DFT results

[r2SCAN+D3(BJ)] 3R-molybdenum diselenide, uniaxial [11-20] strain of -0.75%: average volume per atom = 20 Å^3/atom
[r²SCAN] orthorhombic TlNbO4 [#30], with the lattice vectors of InNbO4: ⟨d_NN⟩ = 1.927 Å, mean distance d_avg of the 6 nearest atoms from the Tl site = 2.215 Å
[HSE] rhombohedral PtNi3 [#166]: average volume per atom = 13 Å^3/atom
[DFT-LDA] monoclinic SnWS4 [#10]: formation energy from the elements = -0.5 eV/atom